Computed values

tetragonal TiCu₂Zn (#123) by r²SCAN -> mean Bader basin volume (Ti) 11.1 Å³, mean Bader basin volume (Cu) 15.0 Å³, mean Bader basin volume (Zn) 12.4 Å³
cubic Na₃Zn₄F₁₂ (#204) by r²SCAN -> mean Bader basin volume (Na) 8.3 Å³, mean Bader basin volume (Zn) 8.0 Å³, mean Bader basin volume (F) 14.1 Å³